Computed values

With r2SCAN+rVV10, we obtain for the (100) surface of Cd2TeSe (P-4m2) (ending in CdSe over CdTe, from the bulk band edges) a VBM depth below vacuum of 5.6 eV.
Calculations on a (010)-oriented surface of triclinic C6H6CdN10O2S (P-1) (H-terminated, with half a layer of H and O beneath, from the bulk band edges) with HSE06 yield a VBM depth below vacuum of 6.0 eV.
With HSE06, we obtain for a (010)-oriented surface of orthorhombic LiB13C2 (Imma) (terminated by half a layer of LiB, with B beneath, from the bulk band edges) a VBM depth below vacuum of 5.5 eV.
Calculations on a (102)-oriented surface of tetragonal Cu2InGaSe4 (I-4) (Se-terminated, with Cu2InGaSe2 beneath, from the bulk band edges) with r2SCAN yield a VBM depth below vacuum of 5.1 eV.
Calculations on a (001)-oriented surface of monoclinic Nd2HgO4 (C2/m) (O-terminated, with Hg beneath, from the bulk band edges) with HSE06 (remark: 4f levels left out) yield a VBM depth below vacuum of 6.9 eV.
With r2SCAN+rVV10, we obtain for a (100)-oriented surface of triclinic C12H10Dy2O16 (P-1) (H-terminated, with H, HO (out of DyCHO3), O (out of HO), H (out of HO), O, DyCO2 (out of DyCHO3), H and 2 C beneath, from the bulk band edges) (remark: 4f levels left out) a VBM depth below vacuum of 5.8 eV.
With HSE06, we obtain for a (110)-oriented surface of cubic rubidium hexachlorostannate (Fm-3m) (terminated by 2 Cl, with Rb2SnCl2 beneath, from the bulk band edges) a VBM depth below vacuum of 8.3 eV.
Calculations on a (100)-oriented surface of tetragonal AlCrTaO6 (P42nm) (terminated by 3 O, with AlCrTa beneath, from the bulk band edges) with HSE06 yield a VBM depth below vacuum of 7.5 eV.
Calculations on a (001)-oriented surface of tetragonal SrSnF4 (P4/nmm) (Sn-terminated, with 2 F beneath, from the bulk band edges) with r2SCAN+rVV10 yield a VBM depth below vacuum of 5.9 eV.
With HSE06, we obtain for a (311)-oriented surface of MgAgAs-type ScAuSn (terminated by half a layer of Au, with Sc beneath, from the bulk band edges) a VBM depth below vacuum of 3.5 eV.
Calculations on a (001)-oriented surface of tetragonal Ca3Cu2O4Cl2 (I4/mmm) (Cl-terminated, with Ca beneath, from the bulk band edges) with HSE06 yield a VBM depth below vacuum of 6.8 eV.
Calculations on a (100)-oriented surface of monoclinic CaLaAl3O7 (P21) (terminated by half a layer of La, with Ca beneath, from the bulk band edges) with HSE06 yield a VBM depth below vacuum of 4.2 eV.
With r2SCAN+rVV10, we obtain for the (100) surface of Ag(NH3)Br (P21/m) (ending in Br over 2 H, from the bulk band edges) a VBM depth below vacuum of 7.0 eV.
Calculations on a (11-1)-oriented surface of monoclinic Ba2LaMoO6 (C2/m) (O-terminated, with LaMoO2 beneath, from the bulk band edges) with HSE06 yield a VBM depth below vacuum of 3.9 eV.
Calculations on a (001)-oriented surface of triclinic RbC2N7O6 (P-1) (O-terminated, with N beneath, from the bulk band edges) with HSE06 yield a VBM depth below vacuum of 8.4 eV.
Calculations on the (001) surface of Ba2W3O10 (C2/m) (ending in half a plane of O over WO2, from the bulk band edges) with r2SCAN+U yield a VBM depth below vacuum of 5.0 eV.
Calculations on a (110)-oriented surface of chalcopyrite zinc silicon nitride (N-terminated, with ZnSi beneath, from the bulk band edges) with HSE06 yield a VBM depth below vacuum of 7.1 eV.
With r2SCAN, we obtain for a (110)-oriented surface of tetragonal Ca2NiN2 (I4/mmm) (Ca2NiN2-terminated, with Ca2NiN2 beneath, from the bulk band edges) a VBM depth below vacuum of 3.9 eV.
Calculations on a (10-1)-oriented surface of monoclinic AgSc(SO4)2 (C2/m) (terminated by 2 O, with 2 O and S beneath, from the bulk band edges) with HSE06 yield a VBM depth below vacuum of 7.8 eV.
With r2SCAN, we obtain for a (10-10)-oriented surface of hexagonal Rb2Mo3O9(SeO3) (P63) (terminated by O (out of MoO4), with half a layer of Se, O, MoO3 (out of MoO4) and MoO2 beneath, from the bulk band edges) a VBM depth below vacuum of 7.4 eV.
With r2SCAN, we obtain for a (001)-oriented surface of tetragonal beryllium selenide (P42/mnm) (BeSe-terminated, with BeSe beneath, from the bulk band edges) a VBM depth below vacuum of 6.0 eV.
With r2SCAN, we obtain for a (10-1)-oriented surface of monoclinic gadolinium oxyorthosilicate (P21/c) (O-terminated, with 2 O beneath, from the bulk band edges) a VBM depth below vacuum of 6.8 eV.
Calculations on a (10-1)-oriented surface of monoclinic SrMgB2O5 (P21/c) (terminated by half a layer of Sr, with Mg, O, O, O, B4O4, O, O, O, Mg and 2 Sr beneath, from the bulk band edges) with HSE06 yield a VBM depth below vacuum of 5.8 eV.
With HSE06, we obtain for a (001)-oriented surface of orthorhombic Y3VO7 (C2221) (Y-terminated, with 3 O beneath, from the bulk band edges) a VBM depth below vacuum of 4.8 eV.
With r2SCAN, we obtain for a (010)-oriented surface of α-La2W2O9 (terminated by 2 O, with La beneath, from the bulk band edges) a VBM depth below vacuum of 6.9 eV.
With r2SCAN+U, we obtain for a (112)-oriented surface of triclinic CaFe2(P2O7)2 (P-1) (O-terminated, with O and O beneath, from the bulk band edges) a VBM depth below vacuum of 9.1 eV.
With r2SCAN, we obtain for a (11-20)-oriented surface of trigonal BaInAlF6 (P3m1) (terminated by 2 F, with BaInAlF2 beneath, from the bulk band edges) a VBM depth below vacuum of 5.8 eV.
With HSE06, we obtain for a (101)-oriented surface of tetragonal ZnBeTe2 (I-42d) (terminated by half a layer of Te, with Zn beneath, from the bulk band edges) a VBM depth below vacuum of 6.1 eV.
Calculations on a (011)-oriented surface of monoclinic Ba2SiSe4 (P21/m) (Ba-terminated, with 2 Se beneath, from the bulk band edges) with HSE06 yield a VBM depth below vacuum of 5.0 eV.
With HSE06, we obtain for the (01-18) surface of tetradymite-type Sb2Te2Se (R-3m) (ending in Te over Sb, from the bulk band edges) a VBM depth below vacuum of 4.6 eV.
Calculations on the (100) surface of C3H6MnN4O4 (Pca21) (ending in half a plane of H over O, from the bulk band edges) with r2SCAN+rVV10 yield a VBM depth below vacuum of 5.0 eV.
With HSE06, we obtain for a (010)-oriented surface of manganese metasilicate clinopyroxene (MnO2-terminated, with Mn beneath, from the bulk band edges) a VBM depth below vacuum of 6.6 eV.